{"formula": "LiH2N", "sg": "Pccn", "xc": "PBE+D3", "ΔE relative to I-4 [meV/atom]": 18.63}
{"formula": "WSSe", "case": "sheet, +2% uniaxial strain in its plane, at right angles to a shortest lattice vector", "xc": "RPBE", "conduction-band effective mass [m0]": 0.36}
{"formula": "Fe4C2AsCl", "sg": "No. 187", "xc": "SevenNet-0 (machine-learned potential)", "average volume per atom [Å³/atom]": 11.6}
{"formula": "L12 NbCo3", "sg": "No. 221", "case": "under 7.5 GPa", "xc": "LDA", "compression modulus [GPa]": 315}
{"formula": "magnesium copper zinc oxide (MgCu2Zn2O5)", "sg": "No. 160", "xc": "MACE-MPA-0 (machine-learned potential)", "softest optical mode frequency at q = 0 (negative if unstable) [1/cm]": 45.10}
{"formula": "Ge7C", "sg": "No. 215", "case": "with the lattice vectors of Si7C", "xc": "GGA-PBE", "mean distance to the closest neighbouring atom [Å]": 2.136, "average first-shell bond length around the Ge site [Å]": 2.257}
{"formula": "scandium lead zirconium oxide (Sc2PbZrO6)", "sg": "No. 31", "xc": "MACE-MPA-0 (machine-learned potential)", "softest optical mode frequency at q = 0 (negative if unstable) [1/cm]": 67.55}
{"formula": "CdHgNi4O8", "sg": "I-4m2", "xc": "GGA-PBE", "net magnetic moment μ [μ_B/atom]": 0.28}
{"formula": "CaBe2CS", "sg": "P3m1", "xc": "GGA-PBE", "average volume per atom [Å³/atom]": 13.0}
{"formula": "InBAsSb", "sg": "No. 6", "xc": "PET-MAD-S 1.6 (machine-learned potential)", "average volume per atom [Å³/atom]": 22.9}
{"formula": "iron cobalt oxide (Fe3Co2O5)", "sg": "No. 166", "case": "under uniaxial strain of -1.5% in the [0001] direction", "xc": "GGA-PBEsol", "calculated energy gap [eV]": 0.00}
{"formula": "ScSi2NbO8", "sg": "I-4m2", "xc": "GGA-PBE", "density [g/cm3]": 4.184, "mean distance to the closest neighbouring atom [Å]": 1.714, "lattice parameter along the a axis [Å]": 6.549, "c-axis lattice parameter [Å]": 5.959, "mean Sc-site bond distance (CN = 8) [Å]": 2.212}
{"formula": "Sn3S2Se", "sg": "No. 71", "xc": "GGA-PBEsol", "E_form [eV per atom]": -0.46}
{"formula": "indium aluminum arsenide (In2AlAs3)", "sg": "No. 156", "xc": "GGA-PBEsol", "lattice parameter along the a axis [Å]": 4.205, "c-axis lattice parameter [Å]": 10.30, "density [g/cm3]": 5.066, "mean distance to the closest neighbouring atom [Å]": 2.540}
{"formula": "silver gallium aluminum oxide (Ag2GaAlO4)", "sg": "No. 12", "case": "under 10 GPa", "xc": "PBE+D3(BJ)", "calculated minimum vertical band gap [eV]": 1.475}
{"formula": "Na2Li2Ta3NbO12", "sg": "R3", "xc": "HSE06@PBE", "calculated energy gap [eV]": 5.12}
{"formula": "gallium aluminum arsenide (Ga5AlAs6)", "sg": "No. 157", "xc": "LDA", "conduction-band effective mass [m0]": 0.05}
{"formula": "strontium titanium hafnium oxide (Sr2TiHfO6)", "sg": "No. 38", "xc": "GGA-PBE", "maximum first-shell Sr–neighbour separation r_max [Å]": 3.153}
{"formula": "NdFeNi4", "sg": "P-6m2", "case": "at 4 GPa", "xc": "SevenNet-l3i5 (machine-learned potential)", "average volume per atom [Å³/atom]": 13.9}
{"formula": "Y2Ni2O3S3", "sg": "No. 115", "xc": "PBE+U", "density of states within about 0.2 eV of the Fermi energy [states/eV per atom]": 0.273}
{"formula": "Si5Ge3Sn2", "sg": "R3m", "case": "at 2 GPa", "xc": "rev-vdW-DF2", "density of states within about 0.2 eV of the Fermi energy [states/eV per atom]": 0.203}
{"formula": "lithium silver sulfide (LiAgS2)", "sg": "No. 58", "case": "under uniaxial strain of +0.75% in the [001] direction", "xc": "GGA-PBEsol", "lattice parameter along the a axis [Å]": 6.068, "unit cell dimension b [Å]": 6.633, "c-axis lattice parameter [Å]": 3.575, "density [g/cm3]": 4.130, "mean distance to the closest neighbouring atom [Å]": 2.438, "shortest Ag nearest-neighbour distance [Å]": 2.392}
{"formula": "copper tin oxide (CuSnO2)", "sg": "No. 99", "xc": "PBE+D3(BJ)", "density [g/cm3]": 5.829, "mean distance to the closest neighbouring atom [Å]": 2.032, "lattice parameter along the a axis [Å]": 3.847, "c-axis lattice parameter [Å]": 4.124, "mean Cu-site bond distance (CN = 4) [Å]": 1.955}
{"formula": "ruthenium molybdenum nitride (RuMoN2)", "sg": "No. 166", "case": "under 8 GPa", "xc": "PET-OMat-S (machine-learned potential)", "average volume per atom [Å³/atom]": 9.6}
{"formula": "Mn4Ta4Si7", "sg": "I4/mmm", "xc": "GGA-PBE", "E_form [eV per atom]": -0.52}
{"formula": "zinc-blende GaAs", "sg": "F-43m", "case": "-4.5% uniaxial strain along [111], other dimensions held", "xc": "GGA-PBE", "softest optical mode frequency at q = 0 (negative if unstable) [1/cm]": 262.6}
{"formula": "double perovskite Ba2LaIrO6", "sg": "No. 148", "xc": "revPBE", "net magnetic moment μ [μ_B/atom]": 0.20}
{"formula": "Mn2FePtNi4", "sg": "Pmm2", "case": "-1.5% biaxial strain in the (010) plane", "xc": "GGA-PBEsol", "maximum first-shell Fe–neighbour separation r_max [Å]": 2.581, "out-of-plane strain ε_⊥ for the (010) orientation [%]": 1.750}
{"formula": "Mg4SiGe", "sg": "No. 123", "case": "under uniaxial strain of +1.5% in the [100] direction", "xc": "GGA-PBE", "remark": "doubtful: the gap is so narrow that the bands may be crossed or inverted", "calculated minimum vertical band gap [eV]": 0.080}
{"formula": "vanadium titanium tantalum carbide (VTiTaC3)", "sg": "No. 107", "xc": "GGA-PBEsol", "density of states within about 0.2 eV of the Fermi energy [states/eV per atom]": 0.433}
{"formula": "strontium tantalum tin oxide (Sr2TaSnO6)", "sg": "No. 123", "xc": "PW91", "density of states within about 0.2 eV of the Fermi energy [states/eV per atom]": 0.379}
{"formula": "rocksalt lutetium monosulfide", "sg": "No. 225", "xc": "GGA-PBEsol", "elastic stiffness constant C44 [GPa]": 22.60, "Poisson's ratio (Hill)": 0.310, "polycrystalline longitudinal elastic wave velocity v_l [km/s]": 4.493, "transverse acoustic velocity v_T in polycrystalline form [km/s]": 2.359, "Debye temperature from elastic wave velocities [K]": 296.1}